diamond cubic Si in Fd-3m, S on Si's site, charge +2, Td symmetry; r2SCAN; ⟨d(S–Si)⟩ (defect S, 4 neighbors, 64-site cell, 1 k-point): 2.432 angstrom; total magnetic moment (spin contribution): 0 Bohr magnetons